DFT results

Calculations on a free-standing (111) film of 5 cation layers cut from polar orthorhombic (Pca21) ZrO2 (polar axis c, with 4 × (O replaced by NH) on each face per 46 Å² cell) with LDA on r2SCAN+rVV10 geometries (remark: not checked against measurements; includes the effect of the field from its faces' net charge) yield an excess energy normalised to surface area, averaged over both sides, taking the crystal and free NH3 and H2O at 0 K as zero of 2.904 J m-2, an excess energy over the bulk monoclinic (P21/c) polymorph and free NH3 and H2O molecules at 0 K of 869.6 meV per cation and a reaction energy relative to the bare film per O replaced by NH, with NH3 consumed and H2O released (negative if favorable) of 0.978 eV. With one-shot HSE06 on r2SCAN+rVV10 orbitals and geometries, we obtain for a free-standing (010) film of 2 cation layers cut from polar orthorhombic (Pca21) HfO2 (polar axis c, with 2 × (O replaced by 2 F) on each face per 26 Å² cell) (remark: not checked against measurements; the film left that phase as it relaxed, and what it became depends on the search) an excess energy normalised to surface area, averaged over both sides, taking the crystal and free HF and H2O at 0 K as zero of -1.457 J m-2, an excess energy over the bulk monoclinic (P21/c) polymorph and free HF and H2O molecules at 0 K of -1125.0 meV per cation and an oxygen-to-fluorine substitution energy of the bare film per O replaced by 2 F (reactant HF, byproduct H2O, negative if favorable) of -2.675 eV. Calculations on a polar o-phase (Pca21) Hf0.5Zr0.5O2 (011) film with 8 layers of metal ions and vacuum on both sides (polar axis c, Hf and Zr in alternate planes, at +1.5% biaxial strain, bare, faces named by its polarization as cut) with PBEsol on r2SCAN+rVV10 geometries (remark: not checked against measurements; the film left that phase as it relaxed, and what it became depends on the search) yield a (E_slab − N·E_bulk)/(2A), with E_bulk at the same strain as the slab of 1.290 J m-2, a relative energy (unstrained monoclinic P21/c bulk taken as zero) of 462.9 meV per cation and a vacuum level step across the film (positive-polarization side minus negative-polarization side) of 0.01 eV. With one-shot HSE06 on r2SCAN+rVV10 orbitals and geometries, we obtain for a free-standing (0001) film of 3 cation layers cut from wurtzite (P63mc) AlN (bare, faces named by its polarization as cut) (remark: not checked against measurements; the film left that phase as it relaxed, and what it became depends on the search) a slab energy in excess of the bulk crystal divided by the total area of both surfaces of 1.777 J m-2 and an energy relative to bulk wurtzite (P63mc) of 616.0 meV per cation.